ZnFeP2O7 in P1, No. 1 | WC (remark: doubtful: the gap is so narrow that the bands may be inverted) | effective mass of electrons 8.24 m_e